Simulation summary

According to PBEsol on r2SCAN+rVV10 geometries, a short-circuited Pt(111)/Hf0.5Zr0.5O2(111)/Pt(111) capacitor with the film in the ferroelectric Pca2_1 phase (6 cation planes thick, ordered alloy, fcc Pt strained to fit the film, abrupt single-domain model, polarization counted from cubic fluorite, with 1/2 N added for each outermost cation at its top interface, polarized toward the top interface) (remark: not checked against measurements; an electrode reconstructed; an electrode reconstructed in the reference capacitor; includes any change in the interface's reconstruction) has an excess-N formation energy E_f relative to the stoichiometric interface (μ_N from N2 at 0 K, uncorrected) of 0.82 eV per N added.
At the LDA on r2SCAN+rVV10 geometries level, a shorted capacitor of polar (Pca21) Hf0.5Zr0.5O2 (001) between Ta-ended TaN(111) electrodes (8 cation planes thick, ordered alloy, rock-salt TaN strained to fit the film, abrupt single-domain model, polarization counted from cubic fluorite, with 1/2 N added for each outermost cation at its top interface, polarized away from the top interface) (remark: not checked against measurements; an electrode reconstructed; an electrode reconstructed in the reference capacitor; includes any change in the interface's reconstruction) shows an excess-N formation energy E_f relative to the stoichiometric interface (μ_N from N2 at 0 K, uncorrected) of -4.30 eV per N added.
At the PBEsol on r2SCAN+rVV10 geometries level, a polar Pca2_1 Hf0.5Zr0.5O2(001) slab between the O faces of two RuO2(100) electrodes shorted together (8 cation planes thick, ordered alloy, rutile RuO2 strained to fit the film, abrupt single-domain model, polarization counted from cubic fluorite, with 1/2 N added for each outermost cation at its top interface, polarized toward the top interface) (remark: not checked against measurements; an energy is sensitive to spin; the reference film became distorted at an interface; includes any change in the interface's reconstruction) shows an excess-N formation energy E_f relative to the stoichiometric interface (μ_N from N2 at 0 K, uncorrected) of 1.24 eV per N added.
At the PBEsol on r2SCAN+rVV10 geometries level, the short-circuited Mo(110)/Pca2_1-ZrO2(001)/Mo(110) heterostructure (8 cation planes thick, bcc Mo strained to fit the film, abrupt single-domain model, polarization counted from cubic fluorite, with 1/2 N added for each outermost cation at its top interface, polarized toward the top interface) (remark: not checked against measurements; includes any change in the interface's reconstruction) shows an excess-N formation energy E_f relative to the stoichiometric interface (μ_N from N2 at 0 K, uncorrected) of -1.90 eV per N added.
At the RPBE on r2SCAN+rVV10 geometries level, a capacitor stack at 0 V (film: wurtzite Al0.67Sc0.33N (0001), both electrodes: Ru (0001)) (8 cation planes thick, ordered alloy with zigzag chains of the rarer cation, hcp Ru strained to fit the film, abrupt single-domain model, with 1/3 N added for each outermost cation at its top interface, polarized away from the top interface) (remark: not checked against measurements; includes any change in the interface's reconstruction) shows an excess-N formation energy E_f relative to the stoichiometric interface (μ_N from N2 at 0 K, uncorrected) of 1.43 eV per N added.